Computed values

InZn2Au6 [C2/m]; r2SCAN meta-GGA; real part of the dielectric function at 633 nm -24; dielectric loss factor ε″ at 633 nm wavelength 12
Ag4ZnAl2 [R-3m]; r2SCAN meta-GGA; mean atoms-in-molecules (AIM) basin volume for Ag 21.6 Å3; mean atoms-in-molecules (AIM) basin volume for Zn 13.0 Å3; mean atoms-in-molecules (AIM) basin volume for Al 10.2 Å3
Chevrel-phase Mo6SmSe8; r2SCAN meta-GGA; ρλ figure of merit along the worst transport axis 100 ×10⁻¹⁶ Ω m²
SnPd12Mn3 [P4/mmm]; r2SCAN meta-GGA; formation enthalpy -0.4 eV per atom
In4CsCl5 [C2/m]; r²SCAN+rVV10; barycentre of the filled part of the Cl 3p band referenced to the valence band edge Ev -3.13 eV
Y2SiCl2 [P-3m1]; r²SCAN+rVV10; formation enthalpy -1.9 eV per atom
In3CuPd4 [P4/mmm]; r2SCAN meta-GGA; single-crystal elastic constant C11 155 GPa; single-crystal elastic constant C12 140 GPa; single-crystal elastic constant C13 129 GPa; single-crystal elastic constant C33 177 GPa; single-crystal elastic constant C44 62.4 GPa; single-crystal elastic constant C66 69.4 GPa
SrAt2 [P-3m1]; r²SCAN with spin–orbit coupling; magnitude of the valence-band spin splitting 0.00 meV; linear-in-k valence-band spin-splitting parameter 0.00 eV Å; conduction band spin-splitting energy 0.00 meV; conduction-band spin-splitting coefficient α 0.00 eV Å